Task: estimate the r2SCAN+rVV10 result for monoclinic LiTlPuCl₅ (lithium thallium plutonium chloride) (C2/c, monoclinic).
Answer: nearest-neighbour Li–Cl distance 2.34 Å, nearest-neighbour Pu–Cl distance 2.71 Å and nearest-neighbour Tl–Cl distance 3.13 Å

Task: estimate the HSE06 result for CsBaPaO4 (I4mm).
Answer: computed smallest valence-to-conduction band separation at the same k-point 5.05 eV, computed electronic band gap E_g with SOC included 4.65 eV and computed spin-orbit-corrected direct band-gap energy 4.69 eV

Task: estimate the r2SCAN+rVV10 result for monoclinic FrKTe₅ (francium potassium telluride) (Cm, monoclinic).
Answer: electron effective mass m* 0.26 m₀

Task: estimate the r²SCAN result for HfNi9Ga2 (P4/mmm).
Answer: formation energy per atom -0.3 eV/atom

Q: What does r2SCAN+rVV10 give for KEuZnTe3 (Cmcm)?
A: The size of the spin moment per europium atom with spin-orbit interaction included is 6.56 μ_B.

Q: What does r2SCAN + SOC give for cubic LiAgTe (lithium silver telluride) (F-43m, cubic)?
A: The E_g (r2SCAN+SOC) is 1.03 eV.

Task: estimate the r²SCAN result for monoclinic Ga₃SiCN₃ (Pm, monoclinic).
Answer: B/G ratio 1.54, P-wave velocity V_P 8.34 km s⁻¹, transverse elastic wave velocity v_t 4.92 km s⁻¹, Debye sound velocity v_D 5.45 km s⁻¹, Debye temperature 730 K and minimum lattice thermal conductivity 2.0 W/(m K)

Task: estimate the r²SCAN result for monoclinic Sr₂Ge₃O₈ (P2₁/c, monoclinic).
Answer: formation energy per atom -2.3 eV/atom

Task: estimate the r2SCAN+rVV10 shifted to the HSE06 gap result for monoclinic Se (C2/c, monoclinic).
Answer: computed onset energy in excess of the band gap E_g 0.20 eV, photon energy at which the direct absorption coefficient reaches 10 μm⁻¹ 1.60 eV, α_direct at λ = 589 nm 18 per μm and ideal solar cell efficiency for a 0.5 μm thick absorber with direct absorption only 25.7 %

Task: estimate the r2SCAN+rVV10 result for hexagonal ZrH₂Cl₃ (P6₃/mmc, hexagonal).
Answer: mean Bader charge on zirconium atoms 1.99 e, mean Bader charge on hydrogen atoms 0.00 e and mean Bader charge on chlorine atoms -0.66 e

Q: What does r2SCAN+rVV10 give for monoclinic RbCuPuTe₂Se (P2₁/m, monoclinic)?
A: The average Bader volume per Rb atom is 28.7 Å^3, the average Bader volume per Cu atom is 15.5 Å^3, the average Bader volume per Pu atom is 21.2 Å^3, the average Bader volume per Te atom is 42.9 Å^3 and the average Bader volume per Se atom is 36.9 Å^3.

Q: What does r²SCAN give for orthorhombic Ba₃Au₃In₈ intermetallic (Immm, orthorhombic)?
A: The electronic density of states N(E_F) with SO coupling is 0.43 per eV per atom.

Task: estimate the r2SCAN+rVV10 result for Cs2VTe2Se (C2/m).
Answer: 5p-projected electron count per Cs site in the occupied bands 6.0, mean energy of the filled cesium 5p states measured from the valence band edge -8.49 eV, 3d-projected electron count per V site in the occupied bands 3.8, mean energy of the filled vanadium 3d states measured from the valence band edge -1.76 eV, 5s-projected electron count per Te site in the occupied bands 1.8 and mean energy of the filled tellurium 5s states measured from the valence band edge -10.24 eV

Q: What does r2SCAN+rVV10 give for monoclinic C₆H₁₆I₂N₂Pd (C2/c, monoclinic)?
A: The V_zz(N) is -5.21 ×10²¹ V/m², the N-site field-gradient asymmetry parameter is 0.08, the absolute value of eQV_zz/h at the nitrogen nucleus is 2.57 MHz, the frequency of the uppermost N NQR line is 1.98 MHz, the V_zz(I) is 57.9 ×10²¹ V/m² and the I-site field-gradient asymmetry parameter is 0.20.

Q: What does r²SCAN give for cubic ScMgIr₂ intermetallic (Fm-3m, cubic)?
A: The Sc-3d N(E_F) per eV per Sc atom is 0.33 and the Ir-5d N(E_F) per eV per Ir atom is 0.33.

Q: What does r2SCAN+rVV10 give for Y5BiSe5 (C2/m)?
A: The volume-specific absorption cross-section σ_abs/V of a small sphere in H₂O (400–700 nm) is 6.7 μm²/μm³ and the volume-specific absorption cross-section σ_abs/V of a small sphere in H₂O (700–1350 nm) is 21 μm²/μm³.

Q: What does r²SCAN give for tetragonal Ni₉GaGe₂ (nickel gallium germanide) (P4/mmm, tetragonal)?
A: The magnetic moment is 0.1 Bohr magnetons per atom.

Task: estimate the r2SCAN+rVV10 result for trigonal Li₂ZnSe₂ (lithium zinc selenide) (P3m1, trigonal).
Answer: average Bader volume per Li atom 3.7 Å^3, average Bader volume per Zn atom 14.8 Å^3 and average Bader volume per Se atom 35.8 Å^3

Q: What does r²SCAN give for NiAs-type CuSn?
A: The average Bader volume per Cu atom is 14.7 Å^3 and the average Bader volume per Sn atom is 22.5 Å^3.

Task: estimate the r²SCAN result for tetragonal LaTl₂Sn intermetallic (P4/mmm, tetragonal).
Answer: 6p-projected electron count per Tl site in the occupied bands 1.7, occupied Tl 6p band center relative to the Fermi level -2.74 eV, 5s-projected electron count per Sn site in the occupied bands 1.4, occupied Sn 5s band center relative to the Fermi level -6.83 eV, 5p-projected electron count per Sn site in the occupied bands 2.4 and occupied Sn 5p band center relative to the Fermi level -2.05 eV

Q: What does r2SCAN shifted to the HSE06 gap give for tetragonal CaAu₂S₂ (calcium gold sulfide) (I4₁/amd, tetragonal)?
A: The refractive index n (λ → ∞) is 2.68, the optical permittivity ε_opt is 7.21, the real part of the complex refractive index at 589 nm is 3.06, the Δn(λ → ∞) is 0.025, the birefringence value (Δn) at λ = 589 nm is 0.181 and the photon energy at which the direct absorption coefficient reaches 1 μm⁻¹ is 2.12 eV.

Task: estimate the r²SCAN result for tetragonal Ta₄Nb₃Fe intermetallic (P4/mmm, tetragonal).
Answer: worst-axis ρ_0λ 13.5 ×10⁻¹⁶ Ω m² and transport spin polarization P_t -12 %

Q: What does r2SCAN+U shifted to the HSE06 gap give for triclinic NaMgMn₂O₄ (sodium magnesium manganese oxide) (P-1, triclinic)?
A: The refractive index n (λ → ∞) is 1.93, the optical permittivity ε_opt is 3.71, the real part of the complex refractive index at 589 nm is 1.98, the Δn(λ → ∞) is 0.176, the birefringence value (Δn) at λ = 589 nm is 0.205 and the constringence is 23.

Q: What does r²SCAN give for tetragonal BaMgGa₃ intermetallic (I-4m2, tetragonal)?
A: The cell volume per atom is 24 Å3/atom.